First-principles data

## (101) SnZn₂Ru₄Ge surface (space group No. 123)
r2SCAN+rVV10 results
E_surf: 2.20 J m⁻²

## Ti₅Mg₂C₂N₅ (space group No. 71)
r2SCAN meta-GGA results
mean atomic volume: 9.7 Å³ per atom

## Fe₂CuO₄ (space group No. 91)
HSE06 hybrid DFT results
calculated Eg (direct): 3.13 eV

## Sc₂B₃C (space group No. 191)
r2SCAN meta-GGA results
ΔEf: -0.82 eV/atom

## Ta3B2 (space group P4/mbm), (201) surface
r2SCAN meta-GGA results
workfunction: 4.45 eV

## Al₂ZnIr (space group No. 123)
r2SCAN+rVV10 results
magnetic moment: 0.00 μB/atom

## (11-1) CrRb₂Se₃ surface (space group No. 12)
r2SCAN+rVV10 results
valence band maximum below the vacuum level: 4.00 eV

## Co₂SrF₆ (space group No. 162)
HSE06 hybrid DFT results
mean atomic volume: 14.5 Å³ per atom

## Hf₆BaN₉ (space group No. 162)
r2SCAN meta-GGA results
bulk modulus B0: 118 GPa

## (010) Pd₂Ta surface (space group No. 63)
r2SCAN meta-GGA results
E_surf: 1.90 J m⁻²

## CuPb₃K₅I₁₂ (space group No. 6)
HSEsol results
mean atomic volume: 46.3 Å³ per atom

## Mg2Ni2Ta2O9 (space group P-3c1), (0001) surface
r2SCAN meta-GGA results
E_surf: 1.13 J m⁻²

## V₆Ni₄Ca₅O₂₄ (space group No. 98)
r2SCAN+U+rVV10 results
ΔEf: -2.54 eV/atom

## ZrMgSr₃O₆ (space group No. 167)
r2SCAN meta-GGA results
volumetric mass density: 4.92 g/cc
E_hull (compound itself excluded from the hull): 95 meV per atom
cohesive energy of the solid: 5.87 eV/atom

## Mo₂O₃ (space group No. 167)
r2SCAN+U results
bulk modulus B0: 196 GPa

## Fe₅MnSi₄ (space group No. 166), element: Fe
r2SCAN, contact part results
Bhf at Fe (Fermi contact term): 7.2 T

## AlBe₃PON₄ (space group No. 4)
r2SCAN+rVV10 results
bulk modulus B0: 225 GPa

## SrBaC₃ (space group No. 11)
r2SCAN meta-GGA results
mean atomic volume: 19.0 Å³ per atom

## (10-13) Mo₂Ti₃GeC₄ surface (space group No. 194)
r2SCAN meta-GGA results
E_surf: 2.19 J m⁻²

## CuMg₂ (space group No. 180)
RPBE results
hydrogen adsorption energy calculated with the RPBE functional: -0.20 eV

## Al₂OsFeTa₂ (space group No. 123)
r2SCAN meta-GGA results
bulk modulus B0: 196 GPa

## cubic ZrBaO₃
r2SCAN meta-GGA results
volumetric mass density: 6.18 g/cc
E_hull (compound itself excluded from the hull): -52 meV per atom
cohesive energy of the solid: 6.85 eV/atom
experiment: density 6.23 g/cm³ (cubic perovskite, theoretical density)

## TcWNb₁₀Bi₄O₃₆ (space group No. 2)
HSE06 hybrid DFT results
calculated Eg: 2.69 eV

## GaNaSe₂ (space group No. 140)
r2SCAN meta-GGA results
bulk modulus B0: 31 GPa

## GdFeO3-type RuSrO₃, neutral oxygen vacancy, O-rich
r2SCAN meta-GGA results
energy of formation: 3.99 eV

## Zn₅Ni₆La₃ (space group No. 71)
r2SCAN meta-GGA results
ΔEf: -0.34 eV/atom

## Hf₈AuC₄PBr₇ (space group No. 8)
r2SCAN meta-GGA results
mean atomic volume: 21.3 Å³ per atom

## (22-1) beta-Mo₂HfO₈ surface (space group No. 15)
r2SCAN meta-GGA results
remark: perhaps lowered by a distortion
E_surf: 0.66 J m⁻²

## In₂Pt₃ (space group No. 62)
r2SCAN meta-GGA results
ΔEf: -0.54 eV/atom

## 2H-MoTe₂
a fit to the RPA's screening (on r2SCAN's bands) results
inverse screening length: 1.30 Å⁻¹

## Ta₂CaO₆ (space group No. 62)
r2SCAN meta-GGA results
volumetric mass density: 7.41 g/cc
E_hull (compound itself excluded from the hull): -29 meV per atom
cohesive energy of the solid: 7.18 eV/atom

## Sc₂Ca₂O₅ (space group No. 164)
r2SCAN+rVV10 results
mean atomic volume: 12.4 Å³ per atom